Calculated properties

crystal	system	functional	remark	base-10 logarithm of the first-order rate constant in s⁻¹ for reaction of the adsorbed reactant at 25 °C	base-10 logarithm of the first-order rate constant in s⁻¹ for reaction of the adsorbed reactant at 250 °C	base-10 logarithm of the first-order rate constant in s⁻¹ for reaction of the adsorbed reactant at 600 °C
(101) α-cristobalite SiO2 bearing 4.9 Si-H bonds per nm²	etch step (*O)3SiH + HF(g) + H2O(g) → (*O)2SiHF + *OH + H2O(g) (HF breaking the Si-O back bond, with H2O as the proton's relay), in-plane cell area of 1.63 nm²	transition-state theory on r2SCAN+rVV10	this method missed its lab check on barriers	-1.6	3.5	6.2